DFT results

Formula  Symmetry  Case  Functional  Result
TlGeClF2  P21/m  -  PBE  net magnetic moment μ 0.00 μB/atom
BiPtI  P-3m1, No. 164  spin polarization neglected  r2SCAN+D4  formation energy -0.25 eV per atom
lead hafnate  R3c, No. 161  -  r2SCAN with spin-orbit coupling  fraction of the CBM spin texture along a single axis (r2SCAN) 54 %; r2SCAN spin splitting at the conduction band minimum 15 meV; uniaxial share of the spin texture around the valence band maximum, calculated with r2SCAN 92 %; VBM spin splitting (r2SCAN) 15 meV; r²SCAN conduction-band-edge Rashba constant 0.33 eV Å
Hf4PdH2  I4/mmm, No. 139  -  PBEsol  formation energy -0.44 eV per atom
ordered Na0.5Li1.5ZnCl4  P1, No. 1  -  r2SCAN+rVV10  maximum electromechanical coupling coefficient k_t² 14.1 %; largest d33 over all crystal orientations 32.4 pC/N; largest e33 over all crystal orientations 0.39 C/m2; maximum e31,f 0.38 C/m2; highest longitudinal piezoelectric g constant 547.4 mV m/N; highest thin-film figure of merit for energy harvesting (e31,f²/ε) 3.0 GPa
CaHfS3  Cmcm  -  DD-r2SCANH with spin-orbit coupling  theoretical bandgap 1.61 eV
Hf3N2S  R-3m, No. 166  -  r2SCAN  net magnetic moment μ 0.00 μB/atom
BaC2O2N2  R-3  -  HSE06  theoretical bandgap 6.03 eV
RbAuTe2  P4/mbm  -  a thermal average over PBEsol's bands (fitted to HSE06's, with spin-orbit coupling)  HSE06 conductivity effective mass of electrons 0.646 m₀
RbBa2LuS4  Cmmm, No. 65  -  r2SCAN+rVV10  ρ 4.69 g/cm3; decomposition energy (negative if stable) 47 meV/atom; cohesive energy 5.01 eV per atom
SrSnS3  Pnma, No. 62  -  r2SCAN  conduction-band density of states effective mass 1.26 m₀; effective electron mass mn* in the direction of lowest mass 0.33 m₀; heaviest principal electron mass 1.53 m₀; energy separation to the next conduction band at the CBM 0.25 eV; m*_DOS,h 3.15 m₀; minimum eigenvalue of the hole effective-mass tensor 0.68 m₀
PbNiO3  R-3  -  r2SCAN+U  formation energy -1.11 eV per atom